DFT results

In6PAs2Sb3 (P3m1) | DFT (PBEsol) | elastic constant C44: 20.37 GPa | Poisson's ratio (Hill average): 0.293 | Vickers hardness (empirical estimate): 3.554 GPa | longitudinal speed of sound in a polycrystal: 3.812 km/s | transverse speed of sound in a polycrystal: 2.061 km/s | elastic Debye temperature: 218.4 K
Li2SbNbO6 (P4/m) | SevenNet-l3i5 (machine-learned potential) | elastic constant C44: 66.17 GPa
cubic HfP (Fm-3m, no. 225) | DFT (PBE) | elastic constant C44: 47.18 GPa | Poisson's ratio (Hill average): 0.270 | longitudinal speed of sound in a polycrystal: 5.115 km/s | transverse speed of sound in a polycrystal: 2.870 km/s | elastic Debye temperature: 363.5 K
rhombohedral Co3Pb2S2 (R-3m, no. 166) | SevenNet-l3i5 (machine-learned potential) | elastic constant C44: 31.07 GPa | Poisson's ratio (Hill average): 0.340 | longitudinal speed of sound in a polycrystal: 3.620 km/s | transverse speed of sound in a polycrystal: 1.783 km/s | elastic Debye temperature: 230.9 K
rhombohedral AgCoCu2 (R-3m, no. 166) | EAM (force field) | elastic constant C44: 28.69 GPa | Poisson's ratio (Hill average): 0.374 | longitudinal speed of sound in a polycrystal: 4.306 km/s | transverse speed of sound in a polycrystal: 1.929 km/s | elastic Debye temperature: 272.9 K
rhombohedral CFLa2 (R-3m, no. 166) | SevenNet-l3i5 (machine-learned potential) | elastic constant C44: 14.84 GPa | Poisson's ratio (Hill average): 0.355 | longitudinal speed of sound in a polycrystal: 4.079 km/s | transverse speed of sound in a polycrystal: 1.932 km/s | elastic Debye temperature: 237.1 K
Cd2TeS (P4/mmm) | SevenNet-l3i5 (machine-learned potential) | elastic constant C44: 24.79 GPa | Poisson's ratio (Hill average): 0.319 | longitudinal speed of sound in a polycrystal: 3.864 km/s | transverse speed of sound in a polycrystal: 1.991 km/s | elastic Debye temperature: 227.0 K
Ag2TiWO6 (R3) | PET-OMAD-S (machine-learned potential) | elastic constant C44: 22.02 GPa | Poisson's ratio (Hill average): 0.400 | longitudinal speed of sound in a polycrystal: 4.864 km/s | transverse speed of sound in a polycrystal: 1.987 km/s | elastic Debye temperature: 297.4 K
tetragonal GeHfO4 (I4_1/a, no. 88) | PET-MAD-S 1.6 (machine-learned potential) | elastic constant C44: 82.98 GPa
Ge2SSe (R-3m) | SevenNet-0 (machine-learned potential) | elastic constant C44: 60.88 GPa | Poisson's ratio (Hill average): 0.262 | longitudinal speed of sound in a polycrystal: 4.529 km/s | transverse speed of sound in a polycrystal: 2.573 km/s | elastic Debye temperature: 305.3 K
tetragonal CoFe2Ni (P4mm, no. 99) | MACE-MPA-0 (machine-learned potential) | elastic constant C44: 96.61 GPa | Poisson's ratio (Hill average): 0.347 | longitudinal speed of sound in a polycrystal: 5.148 km/s | transverse speed of sound in a polycrystal: 2.493 km/s | elastic Debye temperature: 369.3 K
YGaAlN3 (P3m1) | PET-MAD-S 1.6+D3(BJ) (machine-learned potential) | elastic constant C44: 93.13 GPa
tetragonal CoNiSi6V (I4mm, no. 107) | MACE-MPA-0 (machine-learned potential) | elastic constant C44: 74.96 GPa | Poisson's ratio (Hill average): 0.326 | longitudinal speed of sound in a polycrystal: 6.965 km/s | transverse speed of sound in a polycrystal: 3.539 km/s | elastic Debye temperature: 491.5 K
ferroelectric LiO3Ta (R3c, no. 161) | DFT (PBEsol) | elastic constant C44: 92.37 GPa | Poisson's ratio (Hill average): 0.219 | longitudinal speed of sound in a polycrystal: 5.748 km/s | transverse speed of sound in a polycrystal: 3.449 km/s | elastic Debye temperature: 518.7 K; vs measured: C44 = 94.3 GPa (trigonal, single crystal, 293 K, ultrasonic), Poisson's ratio = 0.207 (trigonal, 298 K, Hill average of single-crystal elastic constants), longitudinal speed of sound = 6.16 km/s, transverse speed of sound = 3.514 km/s (trigonal, 298 K, Hill average of measured adiabatic single-crystal elastic constants), Debye temperature = 504 K (single crystal, from elastic constants, tantalum-rich crystal, from measured elastic constants)
cubic Mg3Se4Zn (P-43m, no. 215) | DFT (r2SCAN) | elastic constant C44: 28.22 GPa | Poisson's ratio (Hill average): 0.334 | longitudinal speed of sound in a polycrystal: 4.623 km/s | transverse speed of sound in a polycrystal: 2.306 km/s | elastic Debye temperature: 262.1 K
rhombohedral Ge3Ru4Si (R3, no. 146) | SevenNet-0+D3(BJ) (machine-learned potential) | elastic constant C44: 32.69 GPa | Poisson's ratio (Hill average): 0.377 | longitudinal speed of sound in a polycrystal: 4.577 km/s | transverse speed of sound in a polycrystal: 2.033 km/s | elastic Debye temperature: 285.6 K
half-Heusler FeSbTa (F-43m, no. 216) | DFT (PBEsol) | elastic constant C44: 83.45 GPa | Poisson's ratio (Hill average): 0.284 | longitudinal speed of sound in a polycrystal: 5.256 km/s | transverse speed of sound in a polycrystal: 2.888 km/s | elastic Debye temperature: 372.6 K
trigonal CdMgTe3Zn (P3m1, no. 156) | SevenNet-l3i5 (machine-learned potential) | elastic constant C44: 12.04 GPa | Poisson's ratio (Hill average): 0.330 | longitudinal speed of sound in a polycrystal: 3.364 km/s | transverse speed of sound in a polycrystal: 1.694 km/s | elastic Debye temperature: 175.5 K
cubic Cd3In (Pm-3m, no. 221) | DFT (PBE) | elastic constant C44: 1.81 GPa | Poisson's ratio (Hill average): 0.444 | longitudinal speed of sound in a polycrystal: 2.351 km/s | transverse speed of sound in a polycrystal: 0.745 km/s | elastic Debye temperature: 87.65 K
CoCuIn2 (P4/mmm) | SevenNet-l3i5 (machine-learned potential) (remark: not the ground state; doubtful: it relaxed to a cell whose proportions differ from the given one's by over 8%) | elastic constant C44: 25.64 GPa
hexagonal C2Ta3V (P6_3/mmc, no. 194) | MACE-MPA-0 (machine-learned potential) | elastic constant C44: 62.88 GPa | Poisson's ratio (Hill average): 0.358 | longitudinal speed of sound in a polycrystal: 5.340 km/s | transverse speed of sound in a polycrystal: 2.508 km/s | elastic Debye temperature: 354.0 K
CuAu-ordered AsGa2Sb (P-4m2, no. 115) | PET-OMAD-S (machine-learned potential) | elastic constant C44: 43.41 GPa | Poisson's ratio (Hill average): 0.247 | Vickers hardness (empirical estimate): 4.941 GPa | longitudinal speed of sound in a polycrystal: 4.221 km/s | transverse speed of sound in a polycrystal: 2.447 km/s | elastic Debye temperature: 274.6 K
Al7P2As5 (R3m) | PET-OMat-S (machine-learned potential) | elastic constant C44: 36.45 GPa | Poisson's ratio (Hill average): 0.257 | Vickers hardness (empirical estimate): 6.247 GPa | longitudinal speed of sound in a polycrystal: 6.224 km/s | transverse speed of sound in a polycrystal: 3.562 km/s | elastic Debye temperature: 415.8 K
trigonal S3SeTe2Zn6 (P3m1, no. 156) | PET-OMat-S (machine-learned potential) | elastic constant C44: 20.27 GPa